Crystal, System, Method, Remark, Result
a-Si3N4 with 4.3 NH2/nm² and 4.3 NH/nm², "reaction N-H* + Mo(MeCp)(CO)2(NO) → N-Mo(CO)2(NO)* + MeCpH (Mo(MeCp)(CO)2(NO) = dicarbonyl(methylcyclopentadienyl)(nitrosyl)molybdenum) at a full inhibitor layer of acetic acid (bound by AcOH + NH2* → C2H3O2* + NH3; 4.3 per nm²), 1.16 nm² supercell, gas pressure 10 Pa", transition-state theory on rev-vdW-DF2//r2SCAN+rVV10, not checked against measurements; its edge-sharing tetrahedra may be unusually reactive; one patch of a glass that a learned potential made; the slab has a lower form; with estimated vibrations, "lg(r_net / s⁻¹) per site, competing pathways excluded, T = 150 °C -26.1; lg(r_net / s⁻¹) per site, competing pathways excluded, T = 250 °C -21.6; lg(r_net / s⁻¹) per site, competing pathways excluded, T = 350 °C -18.5"
"methylated amorphous SiO2 (a model of SiOCH), with 2.8 Si-CH3 and 1.4 OH per nm²", "reaction BuCCH → C6H9* + H* (by C-H scission, opening one of the surface's Si-O bonds; BuCCH = 1-hexyne), 1.45 nm² cell, gas at 10 Pa", transition-state theory on optB88-vdW//r2SCAN+rVV10, "r2SCAN+rVV10 missed its lab check on sticking probabilities; one patch of a glass that a learned potential made; the product can fall back, so it assumes a further step that takes 1 s; the slab may have a lower form; with estimated vibrations", "lg(r_net / s⁻¹) per site, competing pathways excluded, T = 150 °C -18.9; lg(r_net / s⁻¹) per site, competing pathways excluded, T = 250 °C -15.5; lg(r_net / s⁻¹) per site, competing pathways excluded, T = 350 °C -13.1; lg(r_net / s⁻¹) per site, competing pathways excluded, T = 450 °C -12.1"
OH-terminated amorphous HfO2 (6.7 OH nm⁻²), "reaction [C5HF6O2]* + HfCp(NMe2)3 → NMe2* + [C5HF6O2]Hf(C5H5)(NMe2)2* (HfCp(NMe2)3 = (cyclopentadienyl)tris(dimethylamido)hafnium) at a full inhibitor layer of hexafluoroacetylacetone (enol) (bound by Hhfac + OH* → C5HO2F6* + H2O; 2.5 per nm²), less one molecule per cell,, 1.19 nm² supercell, gas pressure 10 Pa", transition-state theory on HSE06-D3(BJ)//r2SCAN+rVV10, "not checked against measurements; from a constrained structure, not a true saddle; one patch of a glass that a learned potential made; the product can fall back, so it assumes a further step that takes 1 s; the reference layer relaxed to a lower form; with estimated vibrations", "lg(r_net / s⁻¹) per site, competing pathways excluded, T = 150 °C -23.0; lg(r_net / s⁻¹) per site, competing pathways excluded, T = 250 °C -20.0; lg(r_net / s⁻¹) per site, competing pathways excluded, T = 350 °C -19.2"
clean (110) facet of W, "reaction MoCl5 → MoCl4* + Cl* at a full inhibitor layer of 1,2,4-triazole (bound by triazole → C2H3N3*; 2.7 per nm²), 1.48 nm² supercell, gas pressure 10 Pa", transition-state theory on optB88-vdW//r2SCAN+rVV10, "not checked against measurements; an unconfirmed saddle; the inhibitors move aside, over an unknown barrier; with estimated vibrations", "lg(r_net / s⁻¹) per site, competing pathways excluded, T = 250 °C 4.1; lg(r_net / s⁻¹) per site, competing pathways excluded, T = 400 °C 4.1; lg(r_net / s⁻¹) per site, competing pathways excluded, T = 550 °C 4.0"
clean (0001) facet of Ru, "reaction Ru(EtCp)(dmpd) → C14H19Ru* + H* (by C-H scission; Ru(EtCp)(dmpd) = (2,4-dimethylpentadienyl)(ethylcyclopentadienyl)ruthenium) at a full inhibitor layer of acetic acid (bound by AcOH → C2H3O2* + ½ H2; 7.6 per nm²), 1.57 nm² supercell, gas pressure 10 Pa", transition-state theory on r2SCAN+rVV10, "not checked against measurements; from a constrained structure, not a true saddle; the final products' energy is unknown; the inhibitors move aside, over an unknown barrier; with estimated vibrations", "lg(r_net / s⁻¹) per site, competing pathways excluded, T = 150 °C -36.5; lg(r_net / s⁻¹) per site, competing pathways excluded, T = 250 °C -29.8; lg(r_net / s⁻¹) per site, competing pathways excluded, T = 350 °C -25.1"
OH-terminated amorphous Al2O3 (7.2 OH nm⁻²), "reaction O-[C4H12NSi]* + AlMe3 → O-AlMe2* + [C4H12NSi]Me (AlMe3 = trimethylaluminium) at a full inhibitor layer of bis(dimethylamino)dimethylsilane (bound by SiMe2(NMe2)2 + H* → SiC4H12N* + C2H7N; 1.8 per nm²), less one molecule per cell,, 1.11 nm² supercell, gas pressure 10 Pa", transition-state theory on r2SCAN+rVV10, "not checked against measurements; from a constrained structure, not a true saddle; one patch of a glass that a learned potential made; other bonds change too; the slab has a lower form; with estimated vibrations", "lg(r_net / s⁻¹) per site, competing pathways excluded, T = 150 °C -3.0; lg(r_net / s⁻¹) per site, competing pathways excluded, T = 250 °C 0.1; lg(r_net / s⁻¹) per site, competing pathways excluded, T = 350 °C 1.3"
OH-terminated amorphous Ta2O5 (4.7 OH nm⁻²), "reaction MoCl5 → MoCl4* + Cl* at a full inhibitor layer of ethanol (bound by EtOH + OH* → C2H5O* + H2O; 4.7 per nm²), 1.27 nm² supercell, gas pressure 10 Pa", transition-state theory on HSE06-D3(BJ)//r2SCAN+rVV10, "not checked against measurements; an unconfirmed saddle; in the adsorbed product the ligand only bridges to the surface; one patch of a glass that a learned potential made; the product can fall back, so it assumes a further step that takes 1 s; the slab has a lower form; with estimated vibrations", "lg(r_net / s⁻¹) per site, competing pathways excluded, T = 250 °C -11.0; lg(r_net / s⁻¹) per site, competing pathways excluded, T = 400 °C -11.5; lg(r_net / s⁻¹) per site, competing pathways excluded, T = 550 °C -11.7"